Simulation summary

hydroxylated m-HfO₂(001) surface with 7.6 nm⁻² of bridging OH, reaction O-H* + O-Zr(C5H5)(NMe2)2* → (O)2Zr(C5H5)(NMe2)* + HNMe2 (later ligand exchange; following O-H* + ZrCp(NMe2)3 → O-Zr(C5H5)(NMe2)2* + HNMe2; the grafted Zr is bonded to two O and one OH of the surface), 1.06 nm² cell / r²SCAN+rVV10 / zero-point energy correction to ΔE, products separated -0.03 eV
interstitial C near the interface of SiO2 on 4H-SiC(1-100), 0.6 Å into the amorphous SiO2 from interface 2, bonded to 1 C + 1 O at charge +2, bonded to 1 C + 2 Si at charge -2 / r2SCAN (remark: one site in one model; not converged with the cell's size; the same calculation in HSE06 missed its lab check) / effective Hubbard correlation energy U of the defect at charge -1 0.35 eV
hexagonal La2O3 (P-3m1), Cu on La's site, charge +1, spin 1/2, about C1 symmetry, nucleus: La with 7 O at 2.26 to 2.80 Å, 2.75 Å from the atom with the most spin / PBEsol on HSE06 geometries (remark: a lower, rearranged state exists) / spin-up minus spin-down electron count in the atom's Voronoi cell -0.006 electrons
4H-SiC, defect pair of interstitial oxygen and magnesium on the silicon site, 4H polytype, charge +1, spin 1/2, on the quasi-cubic site of Si, about C1 symmetry, nucleus: C with 4 Si at 1.87 to 1.90 Å, 2.85 Å from the atom with the most spin / HSE06 / ¹³C hyperfine A-tensor eigenvalue closest to zero 6.70 MHz / intermediate-magnitude principal value of the ¹³C hyperfine tensor 6.86 MHz / A(¹³C) principal value (largest in magnitude) 29.1 MHz / part of the ¹³C hyperfine constant a_iso due to core-electron spin polarization -8.07 MHz
gaseous MoCpMe2, name: (cyclopentadienyl)dimethylmolybdenum / G0W0@ωB97X-D3(BJ)//ωB97X-D3(BJ) (remark: not checked against measurements; a ground state's spin is unsure) / ionization energy of occupied level 13, counted from the highest, degenerate levels grouped 13.3 eV / ionization energy of occupied level 14, counted from the highest, degenerate levels grouped 13.7 eV / ionization energy of occupied level 15, counted from the highest, degenerate levels grouped 13.8 eV / ionization energy of occupied level 16, counted from the highest, degenerate levels grouped 14.3 eV / ionization energy of occupied level 17, counted from the highest, degenerate levels grouped 18.1 eV / ionization energy of occupied level 18, counted from the highest, degenerate levels grouped 18.5 eV
Al1 Os1 (Pm3̄m, #221), Ta solute, rich limits set by the pure elements or spontaneous vacancies, ignoring other compounds / RPBE on r²SCAN geometries (remark: the same calculation in r2SCAN missed its lab check; this route is in doubt) / equilibrium activation energy for diffusion by the Os vacancy mechanism, relative to its most stable site (Os-rich limit) 5.47 eV / equilibrium activation energy for diffusion by the Os vacancy mechanism, relative to its most stable site (Al-rich limit) 3.29 eV
In-Ga-Zn oxide (amorphous, 2:1:2 metal atomic ratio), O atom (neighbours Ga at 1.82 Å (which has 4 O), Zn at 2.01 Å (4 O), In at 2.28 Å (5 O), In at 2.46 Å (6 O); 3.28 Å from the defect) at an O vacancy (charge +2; the missing O was bonded to 3 In; nearest metals In at 2.3 Å, In at 2.4 Å, In at 2.5 Å, Zn at 3.2 Å and In at 3.4 Å) / LAK on r²SCAN geometries (remark: such values missed their lab check; a learned potential made the glass; includes a lasting rearrangement of the glass) / ¹⁷O quadrupole coupling constant (C_Q) 2.78 MHz / EFG asymmetry parameter η 0.67
bare Rh(111), Zn atom (bonded to 3 Rh of the surface) of the adsorbed product of the step ZnEt* → Zn* + Et* (earlier: ZnEt2 dissociates at its bond to Et), coverage 1.01 per nm² / r²SCAN ΔSCF on r²SCAN+rVV10 geometries (remark: not checked against measurements; the product may have lower forms) / work-function-corrected Zn 2p3/2 core-level shift relative to Zn bonded to 2 C in gaseous ZnEt2 (adsorbate-free surface Φ added) -2.29 eV / initial-state part of the Zn 2p3/2 shift (relative to Zn bonded to 2 C in gaseous ZnEt2, after adding the adsorbate-free surface's work function) 0.85 eV / final-state (screening) part of the Zn 2p3/2 shift (relative to Zn bonded to 2 C in gaseous ZnEt2, after adding the adsorbate-free surface's work function) -3.14 eV
N1 Nb1 (P6̄m2, #187), antimony on the nitrogen site, rich limits set by the pure elements or spontaneous vacancies, ignoring other compounds / PBEsol on r²SCAN geometries (remark: not checked against measurements) / dissolution energy of Sb from bulk Sb (Nb-rich) 7.43 eV / dissolution energy of Sb from bulk Sb (N-rich) 10.09 eV
amorphous Al₂O₃ bearing 7.2 OH groups per square nanometer, C atom (bonded to 3 H and N; one of 6 alike) of intact adsorbed SiH(NMe2)3, coverage 0.90 per nm² / r²SCAN ΔSCF on r²SCAN+rVV10 geometries (remark: not checked against measurements; one small patch, and a learned potential made the glass; the surface is metastable, as it has a lower form) / C 1s core-level shift (CLS) referenced to C with 3 H and one N as bonded neighbors in the free tris(dimethylamino)silane (3DMAS) molecule 0.19 eV
aluminum segregated at the Ir(111)∥N-terminated wz-AlN(0001̄) coincidence interface, most stable site, one solute atom per 0.77 nm², matched at 4:3 surface cells, rotated by 30°, AlN strained by 1% and 1% / r2SCAN (remark: an idealized interface, with no sites tried inside the AlN) / distance between the aluminum solute and its closest nitrogen neighbor 1.90 Å / distance between the aluminum solute and its closest iridium neighbor 2.50 Å / net Bader charge of the Al solute 2.22 e / Voronoi atomic volume of segregated Al 16.2 Å^3
pristine Si₀.₅Ge₀.₅(100) with buckled dimers in a p(2×2) arrangement, surface Si atom (bonded to Si and Ge, and to F and N of the adsorbate; 0.4 Å below the adsorbate-free surface's top heavy atom) beside reacted NF3 (split into FN (on Ge and Si), F (on Si) and F (on Ge)), coverage 0.82 per nm² / r²SCAN ΔSCF on r²SCAN+rVV10 geometries (remark: one random arrangement of the alloy; other products may be lower) / Si 2p3/2 BE (vs. E_vac of the adsorbate-free surface, one-point calibration to experiment) 105.51 eV / Si 2p3/2 binding energy shift relative to the substrate peak 1.30 eV / Si 2p3/2 XPS shift due to initial-state effects, measured from the substrate's own peak 0.59 eV / final-state relaxation term in BE(Si 2p3/2) − BE(substrate Si 2p3/2) 0.71 eV
N₂H₄ on C₆H₆/Mo(110) at a precoverage of 1.1 C₆H₆/nm², 1.75 nm² cell / r²SCAN+rVV10//rev-vdW-DF2 (remark: the same calculation in rev-vdW-DF2 missed its lab check on clean surfaces) / ΔE_ads (negative for stable adsorption) -1.62 eV
C1 Zr1 (Fm3̄m, #225), boron trapped by the carbon vacancy, B next to 6 Zr / RPBE on rescaled r²SCAN geometries (remark: not checked against measurements) / binding energy of interstitial boron to the vacancy excluding ZPE (positive for attraction) 2.19 eV / B–vacancy binding energy (relative to interstitial B, positive for attraction, with r2SCAN ZPE correction) 2.22 eV
MoSi2 (I4/mmm), O trapped at a vacancy of Mo, O next to 3 Si, including the vacancy's formation, O taken from O2 gas, removed Mo referred to the pure element / PBEsol on rescaled r²SCAN geometries (remark: not checked against measurements; vacancy energies converge slowly with the cell's size in this crystal) / E_sol (no ZPE) 1.68 eV / solution energy with zero-point vibrational energy (ZPVE) evaluated at the r2SCAN level 1.71 eV
reaction ScCp2Cl* → Sc(cyclo[CCHCHCHCH])CpCl* + H* on Al/Sc-terminated Al3Sc(111) precovered with 5.4 C2H5 per nm², 2.03 nm² cell / RPBE//rev-vdW-DF2 (remark: the barrier may be too high, as the path starts above the reactants' lowest state) / apparent activation energy relative to the gas-phase reactant 3.85 eV
gas-phase ion-pair formation e⁻ + Hf(OMe)4(NMe3) → Hf(OMe)3(NMe3)⁺ + OCH3⁻ + e⁻ / r²SCAN-D4//ωB97X-D3(BJ) (remark: not checked against measurements) / minimum energy thermochemically required for the reaction at 0 K 7.42 eV
amorphous Ta₂O₅ with 4.7 OH groups per square nanometer, reaction O-Zr(C5H5)(NMe2)2* + H2O → O-Zr(C5H5)(NMe2)(OH)* + HNMe2 (co-reactant's ligand exchange; following O-H* + ZrCp(NMe2)3 → O-Zr(C5H5)(NMe2)2* + HNMe2; the grafted Zr is bonded to one O of the surface; one surface proton has also moved), 1.27 nm² cell / r²SCAN+rVV10 (remark: this method missed its lab check on barriers; a barrierless path may exist; a lower path may exist; one patch of a glass that a learned potential made; the starting surface has a lower form) / reaction barrier starting from an intermediate, E_act 0.57 eV / ETS − E(separated reactants) -0.65 eV
CCHCHCHCO(ads) → CHCHCHC(ads) + CO(ads) on Ir(100) / r²SCAN+rVV10//rev-vdW-DF2 (remark: not checked against measurements) / surface reaction energy ΔE, each adsorbate in its own cell -1.19 eV
anatase TiO2 (I41/amd), vanadium (V, which isn't a vacancy) on Ti's site, charge 0, spin 1/2, about Cs symmetry, nucleus: O with 1 V at 1.77 Å and 2 Ti at 2.05 to 2.07 Å, 1.77 Å from the atom with the most spin / DD-PBE0 on HSE06 geometries / ¹⁷O isotropic hyperfine coupling constant 6.69 MHz / electron–nuclear dipolar coupling constant T for ¹⁷O (A∥ = A_iso + 2T) 1.80 MHz / ¹⁷O quadrupole coupling constant -1.53 MHz / spin-up minus spin-down electron count in the atom's Voronoi cell -0.038 electrons
aqueous oxidation of the Si-H bond of SiH₃-H by H₂O₂ with F⁻, 3 further explicit waters, etchant at 1 mol/L, its parts already together, multistep oxidation / r²SCAN-D4/SMD//B3LYP-D4 (remark: this method missed its lab check) / Gibbs free energy of the reactant complex relative to the separated reactants at 25 °C 20.0 kJ/mol / free energy of activation from the separated reactants to the first transition state at 25 °C (Si–O bond formation with 2 hydrogen transfers) 61.6 kJ/mol / G(adduct intermediate) − G(separated reactants) at 25 °C 63.6 kJ/mol / Gibbs free energy of TS2 (H–O formation, Si–H and O–O cleavage, H transfer) relative to the separated reactants at 25 °C 77.2 kJ/mol / Gibbs free energy of the product complex relative to the separated reactants at 25 °C -402.3 kJ/mol
bare Ru(0001), C atom (bonded to 2 H, O and C; one of 3 alike) of intact adsorbed (3-aminopropyl)triethoxysilane, coverage 0.63 per nm² / RPBE ΔSCF on r²SCAN+rVV10 geometries (remark: its lab check passed, but had no case like this) / EB(C 1s) (EF = 0, calibrated to one experimental line) 286.53 eV
aqueous reaction [Ru(C₃H₂O₄)₂(H₂O)₂]⁻ + C₃H₂O₄²⁻ → [Ru(C₃H₂O₄)₃]³⁻ + 2 H₂O, ligand, in any protonation state: malonate / ωB97M-V/SMD//B3LYP-D4 with 12 explicit outer waters (remark: this method missed its lab check; the method's mean absolute error on like measurements is 2.5 log units) / decadic logarithm of the complexation constant at 25 °C 2.3 / ΔG° of reaction at 25 °C -13.1 kJ/mol
amorphous In-Ga oxide (In:Ga = 3:1), In atom (with a share of the trapped electrons; neighbours O at 2.15, 2.19, 2.23, 2.25 and 2.51 Å; nearest metal Ga at 2.87 Å; 5.15 Å from the defect) at interstitial H (charge -1; as a hydroxyl; nearest metals In at 2.4 Å, In at 2.6 Å, In at 2.8 Å, In at 2.8 Å and In at 3.5 Å) / r²SCAN ΔSCF (remark: not checked against measurements; a learned potential made the glass; it may ionize in a larger cell; metals trap two of the electrons, and in HSE06 such forms are almost never as stable as charge +1; includes a lasting rearrangement of the glass; without the cell's charged background, about 0.2 eV higher per unit of positive charge) / In 3d core-level shift (CLS) from the mean In binding energy in the pristine film -0.62 eV